Crystal; Symmetry; System; Theory; Remark; Result
K2Na2OI2; I4/mmm, No. 139; -; PBE+D3(BJ); doubtful; directionally averaged hole effective mass (harmonic mean) 1.518 m0
ordered Li2Zr0.5Ti0.5SiO5; P4mm, No. 99; +1.2% biaxial strain parallel to (001); GGA-PBEsol; -; "directionally averaged hole effective mass (harmonic mean) 1.502 m0; energy relative to the unstrained structure 1.748 meV per atom; direction-averaged in-plane stress σip (positive for tension) 2.257 GPa"
monoclinic ZrO2; P21/c, No. 14; -1% biaxial strain parallel to (001); GGA-PBEsol; doubtful; directionally averaged hole effective mass (harmonic mean) 2.896 m0
high quartz (SiO2); -; -; GGA-PBE; doubtful; directionally averaged hole effective mass (harmonic mean) 2.873 m0
BaSrZr2O6; Fm-3m; -; GGA-PBE; doubtful; directionally averaged hole effective mass (harmonic mean) 1.250 m0
ordered BaHf0.5Zr0.5O3; P4/mmm, No. 123; at a pressure of 6 GPa; GGA-PBEsol; doubtful; directionally averaged hole effective mass (harmonic mean) 1.182 m0
BaCaSn2O6; Imm2; -; RPBE; doubtful; directionally averaged hole effective mass (harmonic mean) 2.268 m0
Pb2ZrTiO6; P4/mmm; -; mBJ; -; directionally averaged hole effective mass (harmonic mean) 0.579 m0